DFT results

With PW6B95-D3(BJ)//ωB97X-D3(BJ), we obtain for the gas-phase ligand-exchange reaction MoOF₄ + SiH₂Cl₂ → MoOClF₃ + SiH₂ClF (remark: not checked against measurements) a H(products) − H(reactants) at 298 K of -28.9 kJ/mol.
With r2SCAN-D4//PBE0-D3(BJ), we obtain for the gas-phase reaction SrI2 → SrI + I (remark: not checked against measurements) a bond dissociation enthalpy at 298 K of 349.3 kJ/mol.
With harmonic transition-state theory on r2SCAN+rVV10//rev-vdW-DF2, we obtain for formation of cyclo[C(CHCH₂)CH(O)CHCHCHCH]* and H* from cyclo[C(CH₂CH₂)CH(O)CHCHCHCH]* on the Ru(10-15) facet (remark: the same calculation in rev-vdW-DF2 missed its lab check on barriers) a log10(kf/s⁻¹) at 200 °C of 11.1, a log10(kf/s⁻¹) at 300 °C of 11.4, a log10(kf/s⁻¹) at 400 °C of 11.7 and a log10 of the reverse rate coefficient in s⁻¹ per surface site at 300 °C, for unit coverages of the reacting species of 4.2.
With ωB97M-V//r2SCAN+rVV10, we obtain for B2H6 adsorbed on dried amorphous SiO2, with strained, exposed Si and 1.4 free OH per nm² (coverage 0.69 per nm², intact) (remark: the same calculation in r2SCAN+rVV10 missed its lab check; one small patch, and a learned potential made the glass; the surface is metastable, as it has a lower form) an adsorption energy (negative if bound) of -0.41 eV.
Calculations on an isolated neutral Sr–Lu atom pair (pair energy minus the sum of the isolated-atom energies, lowest state found) with scalar-relativistic LDA (remark: not checked against measurements) yield an E_int at R = 1.4 Å of 41.49 eV, an E_int at R = 1.5 Å of 28.29 eV, an E_int at R = 1.6 Å of 19.33 eV, an E_int at R = 1.8 Å of 9.227 eV, an E_int at R = 2 Å of 4.587 eV and an E_int at R = 2.2 Å of 2.206 eV.
Calculations on an isolated pair of neutral Ne and Cr atoms (lowest electronic state found, relative to the separate atoms) with scalar-relativistic MP2 (remark: not checked against measurements) yield an E_int at R = 0.125 Å of 11703.2 eV, an E_int at R = 0.15 Å of 8490.1 eV, an E_int at R = 0.2 Å of 4843.8 eV, an E_int at R = 0.25 Å of 3017.1 eV, an E_int at R = 0.3 Å of 2023.5 eV and an E_int at R = 0.35 Å of 1429.7 eV.
With r2SCAN+rVV10, we obtain for the reaction [C2H5O]* + MoCl5 → Cl* + [C2H5O]MoCl4 at a full inhibitor layer of ethanol (bound by EtOH + OH* → C2H5O* + H2O; 3.4 per nm²) on a-MoO₃ with 4.1 OH/nm² (Mo native oxide model) (simulation cell cross-section 1.46 nm²) (remark: not checked against measurements; one patch of a glass that a learned potential made) a ΔE_rxn (separated reactants → separated products) of -0.24 eV.
Calculations on a single N dopant replacing a host atom 1.8 Å under the Cu(100) surface (N displaced from the lattice site after relaxation) with rev-vdW-DF2 yield a vertical position of N above the clean surface's outermost atoms of 0.57 Å, a deviation of the nitrogen atom from the regular lattice position of 2.33 Å, a minimum N–Cu interatomic distance of 1.89 Å, an atoms-in-molecules (AIM) charge of nitrogen of -0.99 e and a largest host-lattice atomic displacement u_max of 0.04 Å.